Calculated properties

[rSCAN] Zr4Al3 in Cmmm, neutral Al-on-Zr antisite (8-fold site), 28-atom cell, Al-rich (remark: doubtful: it includes the strain energy of another functional's geometry): formation energy = -0.04 eV